DFT results

With RPBE on rescaled rev-vdW-DF2 geometries, we obtain for a single S-for-Al substitution 2.1 Å under the mixed Al–Ni termination of NiAl(110) (remark: the same calculation in rev-vdW-DF2 missed its lab check on pure metals) a S_Al defect formation energy with chemical potentials from gas-phase H<sub>2</sub>S minus H<sub>2</sub> for S and the elemental solid for Al of 2.55 eV and an energy change on moving the impurity to this site from an equivalent site 4.2 Å below the surface of -0.29 eV. With r2SCAN + T-matrix and Boltzmann transport, we obtain for Zn<sub>Si</sub> in 3C-SiC (F-43m, #216) (1×10²⁰ cm⁻³ of defects in the -2 charge state, neglecting phonon-carrier scattering) (remark: this method missed its lab check on dopants that give free carriers; the defect's scattering is probably a little low; may not be converged in the phonon mesh) a κ<sub>L</sub> (300 K, boundary MFP 20 nm) of 30.0 W m-1 K-1, a κ<sub>L</sub> (300 K, boundary MFP 100 nm) of 66.3 W m-1 K-1 and a κ<sub>L</sub> (300 K, boundary MFP 1000 nm) of 113 W m-1 K-1. With optB88-vdW on rev-vdW-DF2 geometries, we obtain for an ordered monolayer of the phosphonic acid C11H25O4P (R-PO(OH)2 → RPO3H* + ½ H2, R = 11-hydroxyundecyl) on bare (110)-oriented molybdenum surface (Γ = 4.09 molecules nm⁻², 2/cell) (remark: not checked against measurements; noisy by about 0.05 eV) a work function of the surface without the monolayer of 4.86 eV. Calculations on atomic Cl on Si-terminated IrSi(011) (axes b < a < c) with optB88-vdW//rev-vdW-DF2 (remark: the same calculation in rev-vdW-DF2 missed its lab check on binding energies) yield a Gibbs free energy change on adsorption (harmonic) at 200 °C and 10 Pa of -2.62 eV, a Gibbs free energy change on adsorption (harmonic) at 300 °C and 10 Pa of -2.42 eV and a Gibbs free energy change on adsorption (harmonic) at 400 °C and 10 Pa of -2.22 eV. Calculations on the gas-phase reaction Ti(NEtMe)4 + NH3 → Ti(NH2)(NEtMe)3 + HNEtMe with PBE0-D3(BJ) yield an absolute value of the TS imaginary frequency of 1191 1/cm, a breaking N-H bond length in the transition state of 1.272 Å, a breaking Ti-N bond length in the transition state of 2.214 Å, a N···H separation in the TS structure for the nascent bond of 1.293 Å and a Ti···N separation in the TS structure for the nascent bond of 2.252 Å. With r2SCAN+rVV10, we obtain for the reaction Si-O + HF → Si-F + H-O of one molecule with one Si-O bond in amorphous Si<sub>2</sub>N<sub>2</sub>O network (3 typical bonds, averaged) (remark: this method missed its lab check on reaction energies; a learned potential made the glass; at some sites the attacked bond doesn't fully break) an E(product) − E(empty glass) − E(free molecule) of 1.05 eV. Calculations on an In atom (bonded to 5 O; 2.80 Å from the defect) at interstitial H (charge -1; as a hydroxyl; nearest metals Ga at 2.5 Å, In at 2.8 Å, Zn at 2.8 Å, Zn at 3.2 Å and Ga at 3.3 Å) in amorphous 3:1:2 indium-gallium-zinc oxide with r²SCAN (remark: not checked against measurements; a learned potential made the glass; it may ionize in a larger cell; metals trap two of the electrons, and in HSE06 such forms are almost never as stable as charge +1; without the cell's charged background, about 0.2 eV higher per unit of positive charge; with the core hole its sign may differ) yield an initial-state contribution to the In 1s binding energy shift from the average over In atoms in the defect-free film of 0.56 eV and an initial-state In 1s core-level binding energy shift relative to the same atom in the defect-free structure of 0.58 eV. Calculations on Va<sub>Hf</sub> in HfSiO<sub>4</sub> (I4<sub>1</sub>/amd, #141) (charge +1, spin 1/2, about C1 symmetry, nucleus: Si with 4 O at 1.60 to 1.70 Å, 1.7 Å from the atom with the most spin) with HSE06 (remark: the state is in doubt; the isotropic part lacks core polarization) yield a smallest-magnitude principal value of the ²⁹Si hyperfine tensor of 29.8 MHz, a middle principal silicon-29 HFC value by magnitude of 32.2 MHz and a largest-magnitude principal component of A(²⁹Si) of 33.2 MHz. With CCSD(T)//ωB97X-D3(BJ), we obtain for the gas-phase dissociative electron attachment e⁻ + Rh(OMe)2 → Rh(OMe) + OCH3⁻ (remark: not checked against measurements) a thermochemical threshold E<sub>th</sub>(0 K) of 1.76 eV. With ωB97M-V//ωB97X-D3(BJ), we obtain for the gas-phase dissociation SiCl2(SMe2)⁻ (in loosely held pieces) → SiCl2⁻ + Me2S (remark: not checked against measurements) a ΔE of dissociation at 0 K of 0.33 eV. Calculations on the reaction PH3(g) → PH2* + H* (dissociative adsorption) at the two atoms of one dimer (bare Si and bare Si) on clean Si(001)-2×1 with a single Ga atom immediately beneath the site (2.36 nm² surface cell) with HSE06-D3(BJ)//r2SCAN+rVV10 (remark: not checked against measurements; the adsorbed state is at another site) yield an adsorption energy before reaction, E(adsorbed) − E(separated) of -1.43 eV. Calculations on the bond scission of adsorbed AlHBr that gives AlBr* and H* on tungsten (110) with rev-vdW-DF2 (remark: this method missed its lab check) yield an activation barrier relative to the adsorbed reactant of 0.25 eV.